MACE-MPA-0+D3(BJ) (machine-learned potential) predicts that ordered W$_{0.5}$Mo$_{0.5}$SeTe (P3m1) has a min. optical phonon freq. at Γ (imag. as negative) of 18.85 cm⁻¹.
rev-vdW-DF2 predicts that MoTaTe$_{4}$ (P$\bar{6}$m2) has a volume of 26.1 Å^3/atom.